Calculated properties

crystal, symmetry, theory, net magnetization [Bohr magnetons per atom]
MnIn₃Br₅, I4/mcm, r2SCAN+U+rVV10, 0.00
CaMnCl₄, P2/m, r2SCAN+U+rVV10, 0.00
Li₃Pb₂NpS₆, C2/m, r²SCAN, 0.00
MoMnFeAl, P4mm, r²SCAN, 0.00
Cr₃Ni₁₂Cu, P4/mmm, r²SCAN, 0.28
Fe₃Pd₄Au, Pmma, r²SCAN, 1.38
Rb3Cu2Br7, Ccce, r2SCAN+U+rVV10, 0.00
Li₂NpZr₂S₆, C2/m, r²SCAN, 0.00
NaTc₁₂Br₂₅, P-1, r2SCAN+rVV10, 0.00
MnCo₂NiGa₄, R-3m, r²SCAN, 0.70
Rb₄AgNp₃O₁₂, Im-3m, r2SCAN+U, 0.00
Nb4CrRu3, P4/mmm, r²SCAN, 0.07
CsRb₂CuCl₅, I422, r2SCAN+U+rVV10, 0.11
Pu₄Cl₅F₄, I4/m, r²SCAN, 1.77
WFePd₄, P4/mmm, r²SCAN, 0.00
K₃NpCl₆, P2₁/c, r2SCAN+U, 0.40
TiV2Se4S2, P3m1, r2SCAN+rVV10, 0.22
NaCa₂TiCl₈, P2/m, r2SCAN+U+rVV10, 0.00
Sc2Zr3In3, Pmmm, r²SCAN, 0.00
Na₃Mn₂SbO₆, C2/m, r2SCAN+U, 0.00
Sr2NiReO6, I4/m, r2SCAN+U, 0.30
Hf₃V₂Ga₆, Pmmn, r²SCAN, 0.00
ScPuI₄, P2/m, r2SCAN+rVV10, 0.00
Li₅MnBr₈, Cmmm, r2SCAN+U, 0.00
Sr2CuPtO6, P21/c, r2SCAN+U, 0.30
AcCrTeO₆, P312, r2SCAN+U, 0.00
LiTl₂MnI₆, P-1, r2SCAN+U+rVV10, 0.40
C₂H₂₀CuLi₂N₆O₂₂P₆, P-1, r2SCAN+rVV10, 0.02
KSrCuF₆, P312, r²SCAN, 0.00
Cs₂PuCl₅, Pnma, r2SCAN+U, 0.62
GdPtGe, Pnma, r²SCAN, 0.00
LaPuN₂I, P2₁/m, r²SCAN, 0.00